1. 2H-WSe2: DFT-LDA optical absorption threshold at 10 per micron 1.929 eV, power reflection coefficient at 589 nm 42.34 %, RI at 589 nm 4.591, 589 nm extinction coefficient 0.770, RI at 193 nm 1.806, 193 nm extinction coefficient 2.380; vs measured: refractive index = 4.5 (at 589 nm, only one index listed)
2. MgHgGe2P4 (I-4), +2.4% [001] uniaxial strain, lateral dimensions fixed: LAK optical absorption threshold at 10 per micron 2.337 eV, power reflection coefficient at 589 nm 34.53 %, RI at 589 nm 3.839, 589 nm extinction coefficient 0.202, RI at 193 nm 1.712, 193 nm extinction coefficient 2.304
3. SeO2 (P42/mbc), uniaxial strain ∥ [100]: -1.2%: rev-vdW-DF2 optical absorption threshold at 10 per micron 3.756 eV, power reflection coefficient at 589 nm 16.28 %, RI at 589 nm 2.353, 589 nm extinction coefficient 0.000, RI at 193 nm 1.504, 193 nm extinction coefficient 1.401; vs measured: unstrained SeO2 (P42/mbc): refractive index = 1.76 (at 589 nm)
4. BaSc2Te4O12 (P-1), uniaxial strain ∥ [100]: -1.2%: r²SCAN optical absorption threshold at 10 per micron 4.202 eV, power reflection coefficient at 589 nm 11.78 %, RI at 589 nm 2.045, 589 nm extinction coefficient 0.000, RI at 193 nm 2.265, 193 nm extinction coefficient 1.230
5. K2AuCuTe2 (C2/m): r²SCAN optical absorption threshold at 10 per micron 1.817 eV, power reflection coefficient at 589 nm 26.68 %, RI at 589 nm 2.620, 589 nm extinction coefficient 1.090, RI at 193 nm 1.233, 193 nm extinction coefficient 1.361
6. double perovskite Ba2YSbO6 (Fm-3m): GW (G0W0 from r2SCAN) optical absorption threshold at 10 per micron 7.221 eV, power reflection coefficient at 589 nm 9.618 %, RI at 589 nm 1.899, 589 nm extinction coefficient 0.000, RI at 193 nm 2.292, 193 nm extinction coefficient 0.001
7. Al4SiO4 (Cmc21): GGA-PBEsol optical absorption threshold at 10 per micron 3.520 eV, power reflection coefficient at 589 nm 15.56 %, RI at 589 nm 2.303, 589 nm extinction coefficient 0.000, RI at 193 nm 1.296, 193 nm extinction coefficient 1.101
8. NaScW2O8 (P-3m1): r²SCAN optical absorption threshold at 10 per micron 4.878 eV, power reflection coefficient at 589 nm 10.80 %, RI at 589 nm 1.979, 589 nm extinction coefficient 0.000, RI at 193 nm 1.750
9. cubic RbCdF3: r²SCAN optical absorption threshold at 10 per micron 6.041 eV, power reflection coefficient at 589 nm 4.145 %, RI at 589 nm 1.511, 589 nm extinction coefficient 0.000, RI at 193 nm 1.755, 193 nm extinction coefficient 0.232
10. SrSnO3 (Imma), biaxially strained by +1% in the (100) plane: r²SCAN optical absorption threshold at 10 per micron 3.852 eV, power reflection coefficient at 589 nm 11.77 %, RI at 589 nm 2.045, 589 nm extinction coefficient 0.000, RI at 193 nm 2.304, 193 nm extinction coefficient 0.369
11. HgZn5S5Se (P3m1), -0.8% uniaxial strain along [0001]: GGA-PBEsol optical absorption threshold at 10 per micron 2.992 eV, power reflection coefficient at 589 nm 23.63 %, RI at 589 nm 2.872, 589 nm extinction coefficient 0.223, RI at 193 nm 2.419, 193 nm extinction coefficient 1.947
12. LaAlSe2 (Cm), at 1.5 gigapascals: HSE optical absorption threshold at 10 per micron 1.720 eV, power reflection coefficient at 589 nm 35.81 %, RI at 589 nm 3.804, 589 nm extinction coefficient 0.791, RI at 193 nm 2.441, 193 nm extinction coefficient 2.211